Simulation summary

Task: estimate the HSE06 on r²SCAN geometries result for a Zn atom (bonded to 4 O; 2.83 Å from the defect) at an O vacancy holding one H (charge +1; as H on metal; the missing O was bonded to 2 In and 2 Zn; nearest metals In at 1.9 Å, In at 2.4 Å, Zn at 2.8 Å, Zn at 2.8 Å and Zn at 3.0 Å) in amorphous InGaZnO4 quenched at 270 K/ps (remark: such values missed their lab check; a learned potential made the glass; the sign means little, as η is near 1).
Answer: zinc-67 quadrupolar coupling C_Q 8.8 MHz

Task: estimate the transition-state theory on HSE06-D3(BJ)//r²SCAN+rVV10 result for the reaction OH* + CF3COOH → O2CCF3* + H2O on methylated a-SiO2 slab modeling SiOCH, bearing 2.8 Si-CH3 groups and 1.4 OH groups per nm² (supercell area 1.45 nm², p_gas = 10 Pa) (remark: r2SCAN+rVV10 missed its lab check on sticking probabilities; one patch of a glass that a learned potential made; the slab may have a lower form).
Answer: kB T² d ln k/dT for the reaction from the adsorbed state at 250 °C 1.11 eV, decadic logarithm of the rate coefficient in s⁻¹ for reaction out of the adsorbed state at 250 °C 1.6, log10(k_rev/s⁻¹) at 250 °C 4.8 and log10 of the reactive uptake coefficient at 250 °C -9.2

Task: estimate the HSE06 on r²SCAN+rVV10 geometries result for polar orthorhombic (Pca21) Hf0.5Zr0.5O2 with Ce on 6.25% of the cation sites ((111) film at -3% biaxial strain, one quasi-random Hf15Zr15Ce2O64 cell, lowest unconstrained path found for polarization reversal in 32 formula units) (remark: not checked against measurements; the path passes a structure below both polar states).
Answer: ferroelectric switching energy barrier 4.6 meV per formula unit

Q: What does r²SCAN on r²SCAN+rVV10 geometries give for reacted Cl2 (split into 2 × Cl (on Si)) on bare Si(100) p(2×2) surface with tilted dimers (θ = 0.85 nm⁻²) (remark: other products may be lower)?
A: The ΔE_vac relative to the adsorbate-free surface is 0.24 eV.